First-principles data

- O_i point defect near the SiO2-on-Si3N4 interface, 1.9 Å into the amorphous SiO2 from interface 1, bonded to 2 Si at charge +2, bonded to 2 Si at charge -2: HISS (remark: one site in one model; includes a wider rearrangement of the stack; the defect moves or rebonds away from this site; not converged with the cell's size; the same calculation in HSE06 missed its lab check) transition level above valence band of amorphous Si3N4 (+2/+1) 0.60 eV, transition level above valence band of amorphous Si3N4 (+1/0) 1.33 eV